When rhombohedral Ba4N2HCl in #166 is calculated with HSE06, the mean electron effective mass is 0.75 electron masses. We ran PBE0-1/3 on CsYCdBr6 in P312 and found that its lowest optical phonon at the zone centre (negative if imaginary) is 30.72 cm⁻¹. When tetragonal TaCoGe in #129 is calculated with HSE06, the density of states within about 0.2 eV of the Fermi level is 0.237 states/eV per atom, the shear modulus (Hill average) is 106.4 GPa, the Young's modulus (Hill average) is 276.8 GPa, the elastic constant C11 is 331.0 GPa, the elastic constant C12 is 175.6 GPa and the elastic constant C13 is 162.2 GPa. When rhombohedral ordered ZrPtGe0.5Si0.5 in #160 is calculated with HLE17, the computed smallest direct gap is 1.492 eV. When Mg2ZnCd3Se4Te2 in P1 is calculated with PBEsol, the density is 4.982 g/cm³, the mean distance to the nearest neighbour is 2.564 Å, the lattice constant a is 7.452 Å, the lattice constant b is 7.465 Å, the lattice constant c is 7.473 Å and the mean distance from Zn to its 4 nearest neighbours is 2.543 Å. When chalcopyrite-type BeSiP2 is calculated with PBEsol, the volume is 16 Å³ per atom. When tetragonal SrPbN2 in #122 is calculated with mBEEF, the mean electron effective mass is 0.29 electron masses. When La3Au3Bi2SbH3 in R3 is calculated with PBEsol+D3(BJ), the mean electron effective mass is 0.81 electron masses. When CrB-type yttrium monosilicide (uniaxial strain ∥ [100]: +0.8%) is calculated with LDA, the density of states within about 0.2 eV of the Fermi level is 0.525 states/eV per atom, the mean Fermi velocity is 4.337 10⁵ m/s, the energy relative to the unstrained cell is 0.596 meV/atom and the uniaxial stress, positive in tension is 1.175 GPa. We ran DD-r²SCANH on rhombohedral lanthanum oxide in #167 and found that its computed smallest direct gap is 6.320 eV. As measured, La2O3 (C-form, Ia-3) has an optical gap of 5.6 eV (film, onset of strong absorption, UV absorption edge). When triclinic ordered In1.5Ga0.5SSe2 in #1 is calculated with PBEsol, the volume is 27 Å³ per atom. We ran mBEEF on tetragonal Cu4Sn in #87 (+1.6% biaxial strain parallel to (001)) and found that its density of states within about 0.2 eV of the Fermi level is 0.249 states/eV per atom and its mean in-plane stress, positive in tension is 1.480 GPa.